DFT results

formula, case, functional, remark, Mo 3d5/2 core-electron binding energy (CEBE) from EF on a scale anchored to one measured line [eV], XPS chemical shift of Mo 3d5/2 from the substrate component [eV]
half-monolayer (2×1) phase of O in triply coordinated sites on Mo(110), "surface Mo atom (bonded to O and 10 Mo, and to S of the adsorbate; 1.0 Å below the adsorbate-free surface's top heavy atom) beside intact adsorbed BuSH, surface coverage 0.89 nm⁻²", RPBE ΔSCF on r²SCAN+rVV10 geometries, "its lab check passed, but had no case like this; at best metastable, as a reacted form is lower", 228.04, 0.14